{"compound": "α-cristobalite SiO2(101) with a single-silanol density of 4.9 nm⁻²", "system": "band of the bend of CH bonded to two C and Hf (mixed with the C-C stretch of CH bonded to two C and Hf; the highest in wavenumber of 5 such; 2 modes per cell) at the reacting site after the step O-Hf(C5H5)(NMe2)(OH)* + H2O → O-Hf(C5H5)(OH)2* + HNMe2 (earlier: HfCp(NMe2)3 binds at O-H and loses NMe2 as HNMe2, then H2O replaces the grafted group's NMe2 with OH, releasing HNMe2), 1.6 nm² per periodic cell", "method": "rev-vdW-DF2", "remark": "such values missed their lab check in r2SCAN+rVV10; the product may have lower forms", "intensity-weighted band center in the harmonic approximation [1/cm]": 1425}